## CaLaCuSSe2 (Cmcm, orthorhombic)
PET-MAD-S 1.6 (machine-learned potential) results
remark: without LO-TO splitting
maximum zone-center phonon frequency (no LO-TO splitting): 263 cm-1

## AlB2P2Sb (P3m1, trigonal)
PET-OMAD-S (machine-learned potential) results
remark: without LO-TO splitting
maximum zone-center phonon frequency (no LO-TO splitting): 707 cm-1